DFT results

| formula | theory | remark | refractive index at 1550 nm |
|---|---|---|---|
| Ge0.08Sb0.38Te0.54 glass | r2SCAN with HSE06's shift | a learned potential made the glass | 5.202 |